second intermediate in the aqueous cleavage of the Zr-N bond of ZrF3-NH2 (a cluster model of the oxidised surface of a nitride of Zr) by H2O2 (keeping its O-O bond), 3 further explicit waters, etchant at 1 mol/L, a path on which the metal first binds the new group; at this point: with the bond whole and a new group other than water on the metal by ωB97M-V/SMD//B3LYP-D4 -> Zr-N Wiberg bond order (bond to the leaving group) 0.34, intrinsic atomic orbital charge on the central Zr 1.81 e, intrinsic atomic orbital charge on the leaving N -0.80 e